Calculations on an O vacancy near the interface of SiO2 on relaxed Si0.25Ge0.75(001) (4.0 Å into the amorphous SiO2 from interface 1, at a site bonded to 2 Si) with r²SCAN (remark: one site in one model; shallow levels aren't counted) yield a stable charge across the gap of Si0.25Ge0.75 of 0.00 e.